Crystal  Space group  Case  Method  Result
thallium astatide  Fm-3m  -  HSE06  calculated smallest direct gap 2.286 eV
Ge10SiC  Cm  Si_i⁰, 36-atom cell, from the pure elements  PBEsol  formation energy 0.48 eV
yttrium gold silicide YAuSi  -  slab cut parallel to the (001) plane, about 12 Å thick (on the ordered crystal's own axes), with La for the outermost Y  PBEsol  density of states within about 0.2 eV of the Fermi level 0.589 states/eV per atom
zirconium titanium carbide Zr4TiC5  I4/mmm  (001) face, 11.5 Å film  HSE06  work function 4.20 eV
aluminum bismuth selenide AlBiSe  -  atomically thin sheet  LDA  calculated widest gap near the Fermi level 1.047 eV; calculated gap between filled and empty levels 1.047 eV
intermetallic ScHfRhZn(110)  P4mm  9.1 Å film  HSE06  density of states within about 0.2 eV of the Fermi level 0.524 states/eV per atom
dizirconium silicide  I4/mmm  -  PBEsol  density of states within about 0.2 eV of the Fermi level 0.551 states/eV per atom
NaAg2AsO4(100)  I-42m  9.9 Å film  PBEsol  ionization potential 5.54 eV